Simulation summary

crystal; symmetry; method; result; measured
Cs8AlO4 (cesium aluminum oxide); Ibam; DFT-r2SCAN; "ρ 2.93 g/cc; ΔE vs. competing phases -8 meV atom⁻¹; crystal binding energy relative to isolated atoms 3.01 eV atom⁻¹; total DOS at the Fermi energy 0.30 per eV per atom"; -
intermetallic GaAl4; P-3m1; DFT-r2SCAN; "ρ 3.63 g/cc; ΔE vs. competing phases 21 meV atom⁻¹; crystal binding energy relative to isolated atoms 3.42 eV atom⁻¹; total DOS at the Fermi energy 0.37 per eV per atom"; -
HfZrC (hafnium zirconium carbide); R-3m; DFT-r2SCAN; "ρ 9.49 g/cc; ΔE vs. competing phases 36 meV atom⁻¹; crystal binding energy relative to isolated atoms 7.31 eV atom⁻¹; total DOS at the Fermi energy 0.43 per eV per atom"; -
magnesium aluminum oxide; Imma; DFT-r2SCAN; "ρ 3.64 g/cc; ΔE vs. competing phases 39 meV atom⁻¹; crystal binding energy relative to isolated atoms 6.11 eV atom⁻¹"; "MgAl2O4 (Fd-3m): cohesive energy = 6.101 eV per atom; MgAl2O4 (spinel): density = 3.6 g/cm³ (polycrystal, true density of electrofused product, pores excluded)"
Os2HfSi; Fm-3m; DFT-r2SCAN; "ρ 16.43 g/cc; ΔE vs. competing phases 161 meV atom⁻¹; crystal binding energy relative to isolated atoms 7.34 eV atom⁻¹"; -
intermetallic NiZnAl4; P4/mmm; DFT-r2SCAN; "ρ 4.01 g/cc; ΔE vs. competing phases 8 meV atom⁻¹; crystal binding energy relative to isolated atoms 3.68 eV atom⁻¹; total DOS at the Fermi energy 0.29 per eV per atom"; -
SnAsP; Pbam; r2SCAN+rVV10; "ρ 4.93 g/cc; ΔE vs. competing phases 51 meV atom⁻¹; crystal binding energy relative to isolated atoms 3.37 eV atom⁻¹"; -
Mg3MoAs2S2; P63/mmc; DFT-r2SCAN; "ρ 4.47 g/cc; ΔE vs. competing phases 42 meV atom⁻¹; crystal binding energy relative to isolated atoms 3.85 eV atom⁻¹"; -
Tm5Pb2Ge2 (thulium lead germanide); Cmce; DFT-r2SCAN; "ρ 10.10 g/cc; ΔE vs. competing phases -7 meV atom⁻¹; total DOS at the Fermi energy 0.34 per eV per atom"; -
LiSb3Te2; P-3m1; r2SCAN+rVV10; "ρ 6.13 g/cc; ΔE vs. competing phases 84 meV atom⁻¹; crystal binding energy relative to isolated atoms 2.77 eV atom⁻¹"; -
monazite lanthanum chromate(V); -; r2SCAN+U; "ρ 5.14 g/cc; ΔE vs. competing phases -1 meV atom⁻¹"; -
Ba2ReH7 (barium rhenium hydride); Fmm2; DFT-r2SCAN; "ρ 5.38 g/cc; ΔE vs. competing phases -41 meV atom⁻¹; crystal binding energy relative to isolated atoms 3.29 eV atom⁻¹"; -
intermetallic Rb4K4Pt; I4/m; DFT-r2SCAN; "ρ 1.88 g/cc; ΔE vs. competing phases 91 meV atom⁻¹; crystal binding energy relative to isolated atoms 1.31 eV atom⁻¹; total DOS at the Fermi energy 0.60 per eV per atom"; -
MoTcSi (molybdenum technetium silicide); P-62m; DFT-r2SCAN; "ρ 8.79 g/cc; ΔE vs. competing phases 88 meV atom⁻¹; crystal binding energy relative to isolated atoms 5.84 eV atom⁻¹; total DOS at the Fermi energy 0.68 per eV per atom"; -
MnAl2Sb2Te; P3m1; r2SCAN+rVV10; "ρ 4.47 g/cc; ΔE vs. competing phases 31 meV atom⁻¹; crystal binding energy relative to isolated atoms 3.49 eV atom⁻¹"; -
MoOF2; Cmcm; r2SCAN+U+rVV10; "ρ 4.97 g/cc; ΔE vs. competing phases 104 meV atom⁻¹"; -
WFeGe (tungsten iron germanide); F-43m; r2SCAN+rVV10; "ρ 11.97 g/cc; ΔE vs. competing phases 75 meV atom⁻¹; crystal binding energy relative to isolated atoms 5.76 eV atom⁻¹"; -
SnI3 (tin iodide); R-3c; r2SCAN+rVV10; "ρ 5.20 g/cc; ΔE vs. competing phases 107 meV atom⁻¹; crystal binding energy relative to isolated atoms 2.27 eV atom⁻¹; total DOS at the Fermi energy 1.15 per eV per atom"; -
Ca2GeS4; Pnma; r2SCAN+rVV10; "ρ 2.67 g/cc; ΔE vs. competing phases -21 meV atom⁻¹; crystal binding energy relative to isolated atoms 4.57 eV atom⁻¹"; density = 2.66 g/cm³ (orthorhombic, calculated from X-ray cell)
Cs3KSnO4 (cesium potassium tin oxide); Cc; DFT-r2SCAN; "ρ 4.68 g/cc; ΔE vs. competing phases 5 meV atom⁻¹; crystal binding energy relative to isolated atoms 3.59 eV atom⁻¹"; -
Ba4SrGe2N6; Cc; DFT-r2SCAN; "ρ 5.63 g/cc; ΔE vs. competing phases -7 meV atom⁻¹; crystal binding energy relative to isolated atoms 4.32 eV atom⁻¹"; -
TiTaNbO4N2; P-1; DFT-r2SCAN; "ρ 7.36 g/cc; ΔE vs. competing phases 30 meV atom⁻¹; crystal binding energy relative to isolated atoms 6.91 eV atom⁻¹"; -
Ta3Ge; P42/n; DFT-PBEsol; "ρ 15.06 g/cc; ΔE vs. competing phases -31 meV atom⁻¹; total DOS at the Fermi energy 0.54 per eV per atom"; Ta3Ge (Fe3P type, I-4): density = 14.83 g/cm³ (X-ray density, X-ray powder diffraction)
barium nickel pyrophosphate; Pnma; r2SCAN+rVV10; "ρ 4.20 g/cc; ΔE vs. competing phases 81 meV atom⁻¹; crystal binding energy relative to isolated atoms 5.59 eV atom⁻¹"; -
mercury(I) perrhenate; P-1; r2SCAN+rVV10; "ρ 7.54 g/cc; ΔE vs. competing phases -26 meV atom⁻¹; crystal binding energy relative to isolated atoms 4.78 eV atom⁻¹"; HgReO4 (phase not stated): density = 7.23 g/cm³
intermetallic Sc4ZrAu5; C2/m; revTPSS; "ρ 10.88 g/cc; total DOS at the Fermi energy 0.88 per eV per atom"; -
HfSnO4 (hafnium tin oxide); P2/c; DFT-r2SCAN; "ρ 8.27 g/cc; ΔE vs. competing phases 29 meV atom⁻¹; crystal binding energy relative to isolated atoms 6.30 eV atom⁻¹"; -
LaAcBeS4 (lanthanum actinium beryllium sulfide); Imma; DFT-r2SCAN; "ρ 4.58 g/cc; ΔE vs. competing phases 390 meV atom⁻¹; crystal binding energy relative to isolated atoms 5.06 eV atom⁻¹"; -
ThVO4Cl; C2/m; r2SCAN+rVV10; "ρ 5.25 g/cc; ΔE vs. competing phases -49 meV atom⁻¹; crystal binding energy relative to isolated atoms 6.58 eV atom⁻¹"; -
Sr4V4O11; Pm; r2SCAN+U; "ρ 5.13 g/cc; ΔE vs. competing phases 31 meV atom⁻¹"; -
CaLuB3O7; Cmm2; DFT-r2SCAN; "ρ 5.46 g/cc; ΔE vs. competing phases 19 meV atom⁻¹; crystal binding energy relative to isolated atoms 6.82 eV atom⁻¹"; -
RbCeCuSe3 (rubidium cerium copper selenide); Cmcm; r2SCAN+rVV10; "ρ 5.29 g/cc; ΔE vs. competing phases -52 meV atom⁻¹; crystal binding energy relative to isolated atoms 4.38 eV atom⁻¹"; -